Calculated properties

HSEsol gives Sr₂MnCdO₂Se₂ in Cm, No. 8 an orientationally averaged effective hole mass (harmonic average) of 0.786 m0 and a largest atomic spin magnetic moment of 3.985 μB. r2SCAN+D3(BJ) gives SnTeSe₄ in C2/m, No. 12 an orientationally averaged effective hole mass (harmonic average) of 0.423 m0. vdW-DF-cx gives Na₂LiSb in F4̄3m, No. 216 an orientationally averaged effective hole mass (harmonic average) of 0.233 m0. r2SCAN meta-GGA gives ordered BeCdSe₀.₅Te₁.₅ in Fmm2, No. 42 an orientationally averaged effective hole mass (harmonic average) of 0.292 m0, a Voigt–Reuss–Hill shear modulus of 23.74 GPa, a VRH-averaged elastic modulus E of 61.84 GPa, a ν (Hill average) of 0.302 and a speed of sound (longitudinal, polycrystalline) of 3.929 km s⁻¹. vdW-DF-cx predicts that LiBa₂AgP₂ in P6̄m2, No. 187 has an orientationally averaged effective hole mass (harmonic average) of 0.160 m0. DFT (PBEsol) predicts that Sr3PN in Cm has an orientationally averaged effective hole mass (harmonic average) of 0.965 m0 and a maximum zone-centre vibrational frequency of the computational cell of 369.1 1/cm. r2SCAN meta-GGA gives TiGe₂O₆ in P3̄1m, No. 162 an orientationally averaged effective hole mass (harmonic average) of 1.069 m0. r2SCAN+SOC gives ordered BeZnTe₁.₅S₀.₅ in Pm, No. 6 (remark: doubtful) an orientationally averaged effective hole mass (harmonic average) of 0.311 m0. PBEsol+D3 gives ordered Mg₀.₂₅Cd₀.₅Zn₀.₂₅Te in Cm, No. 8 an orientationally averaged effective hole mass (harmonic average) of 0.268 m0 and a mixing enthalpy with respect to Cm Cd₃ZnTe₄ and Cm Mg₃ZnTe₄ of 1.647 meV per atom. optPBE-vdW gives Ga4Al2AsP5 in Cm an orientationally averaged effective hole mass (harmonic average) of 0.287 m0 and a mixing enthalpy with respect to Cmc21 Ga₂AlP₃ and Cmc21 Ga₂AlAs₃ of 6.926 meV per atom. mTASK gives LiAl₂NbO₆ in R3, No. 146 an orientationally averaged effective hole mass (harmonic average) of 2.455 m0. DFT-LDA gives ScSbSe₃ in P2₁/m, No. 11 an orientationally averaged effective hole mass (harmonic average) of 0.462 m0, a Voigt–Reuss–Hill shear modulus of 16.34 GPa, a VRH-averaged elastic modulus E of 42.62 GPa and a ν (Hill average) of 0.304. r2SCAN+D3(BJ) gives FrCsKLaI₆ in F4̄3m, No. 216 (remark: doubtful) an orientationally averaged effective hole mass (harmonic average) of 1.349 m0. GAM predicts that RhGaS in Pmn21 (remark: doubtful) has an orientationally averaged effective hole mass (harmonic average) of 0.582 m0. MS1 predicts that PbHg₃ZnS₅ in R3m, No. 160 has an orientationally averaged effective hole mass (harmonic average) of 0.187 m0. r2SCAN meta-GGA predicts that Na₂BeGeSe₂S₂ in C2, No. 5 has an orientationally averaged effective hole mass (harmonic average) of 0.593 m0, a maximum zone-centre vibrational frequency of the computational cell of 536.1 1/cm and a mixing enthalpy with respect to I4̄ Na₂BeGeSe₄ and I4̄ Na₂BeGeS₄ of 3.97 meV per atom. DFT (PBEsol) predicts that ordered Mg₀.₇₅Zn₀.₂₅Se₀.₅Te₀.₅ in Amm2, No. 38 (remark: doubtful) has an orientationally averaged effective hole mass (harmonic average) of 0.356 m0. r2SCAN+D3(BJ) gives ordered Mg₀.₂Hg₀.₂Zn₀.₆Te in R3m, No. 160 an orientationally averaged effective hole mass (harmonic average) of 0.252 m0. DFT (PBEsol) predicts that CsNa₂BN₂ in I4/mmm, No. 139 has an orientationally averaged effective hole mass (harmonic average) of 2.736 m0, a Voigt–Reuss–Hill shear modulus of 21.50 GPa, a VRH-averaged elastic modulus E of 55.47 GPa, a stiffness matrix element C11 of 74.92 GPa and a stiffness matrix element C12 of 30.95 GPa. BEEF-vdW gives HfZrPtS6 in P3m1 an orientationally averaged effective hole mass (harmonic average) of 1.807 m0. HSE06 hybrid DFT predicts that magnesium hexafluorosilicate in Fm3̄m, No. 225 (remark: doubtful) has an orientationally averaged effective hole mass (harmonic average) of 2.692 m0. TASK predicts that AlBPSb in P3m1 has an orientationally averaged effective hole mass (harmonic average) of 0.248 m0. TASK gives RbInS2 in I4/mcm an orientationally averaged effective hole mass (harmonic average) of 0.991 m0. TASK gives CdSn₃O₄ in Pmm2, No. 25 (remark: doubtful: the gap is so narrow that the bands may be inverted) an orientationally averaged effective hole mass (harmonic average) of 0.390 m0. HSE06 hybrid DFT predicts that calcium disulfide in C2/c, No. 15 (remark: doubtful) has an orientationally averaged effective hole mass (harmonic average) of 1.042 m0. r2SCAN meta-GGA gives Be₂Zn₃S₅ in R3m, No. 160 an orientationally averaged effective hole mass (harmonic average) of 0.565 m0. DFT-LDA predicts that ordered In₀.₈Al₀.₂P in R3m, No. 160 has an orientationally averaged effective hole mass (harmonic average) of 0.149 m0. r2SCAN meta-GGA gives Rb₂TlInBr₄ in P2/m, No. 10 (remark: doubtful) an orientationally averaged effective hole mass (harmonic average) of 2.359 m0. r2SCAN meta-GGA gives lithium gallium selenide in P4̄m2, No. 115 (remark: doubtful) an orientationally averaged effective hole mass (harmonic average) of 0.525 m0. r2SCAN meta-GGA gives RbLiMg₃O₄ in Cm, No. 8 (remark: doubtful) an orientationally averaged effective hole mass (harmonic average) of 1.974 m0. mTASK gives half-Heusler VCoGe an orientationally averaged effective hole mass (harmonic average) of 1.302 m0. r2SCAN meta-GGA predicts that Zr₂Pt₂GaSb in I4̄2d, No. 122 has an orientationally averaged effective hole mass (harmonic average) of 0.526 m0.